First-principles data

Task: estimate the DFT-r2SCAN result for substitutional W on the Co site at the coincidence-site interface of Si-terminated CoSi2(111) and β-Si3N4(0001) (one solute per 0.49 nm² of interface, lattice-matched at 4:1 surface cells with a 0° twist, mismatch strain of -1.2% and -1.2% taken up by Si3N4) (remark: not checked against measurements; an idealized interface, with no sites tried inside the Si3N4; depends on the coverage, as the cell is narrow; the fracture surfaces are metastable).
Answer: free-surface segregation energy from its most stable form, off the lattice sites beside an empty Co site, in bulk CoSi2 (negative if bound) (solute on the CoSi2 fracture surface) -0.92 eV